We ran PBEsol ΔSCF on r²SCAN+rVV10 geometries on a C atom (in C6H19HfInN3O2; bonded to 3 H and N; 4.9 Å above the adsorbate-free surface's top heavy atom; one of 5 alike) of the adsorbed product of the step In-O-H* + Hf(NMe2)4 → In-O-Hf(NMe2)3* + HNMe2 (earlier: InMe3 binds at O-H and loses Me as CH4, then H2O replaces the grafted group's Me with OH, releasing CH4 (twice)) on α-cristobalite SiO2(101) with 4.9 Q³ silanols/nm² (at a coverage of 0.61/nm²) (remark: not checked against measurements; the product may have lower forms) and found that its core-level shift of C 1s, referenced to C bonded to 3 H and N in isolated Hf(NMe2)4, mean of 8 such atoms is 0.87 eV.